DFT results

| Formula | Theory | log10 of the forward rate constant in s⁻¹ at 200 °C | log10 of the forward rate constant in s⁻¹ at 300 °C | log10 of the forward rate constant in s⁻¹ at 400 °C | log10 k$_{b}$ (s⁻¹ per site, unit coverages) at 300 °C |
|---|---|---|---|---|---|
| the reaction SiCl2N(C(CH3)(NCH3))(CH3)* → SiClN(C(CH3)(NCH3))(CH3)* + Cl* on Co/Si-terminated CoSi(100) | harmonic transition-state theory on RPBE//rev-vdW-DF2 | 5.0 | 6.5 | 7.5 | 9.8 |